C2/c clinoferrosilite (ferrous metasilicate)
functional: r²SCAN+rVV10
maximum atom-resolved spin moment: 3.437 Bohr magnetons

Mg4SiGe (space group R-3m, rhombohedral), (11-20)-oriented surface, 9.0 Å thick layer
functional: PBEsol
average nearest-neighbor distance: 2.700 Å
extent of the slab's atomic coordinates along the surface normal: 6.848 Å
shortest interatomic distance: 2.668 Å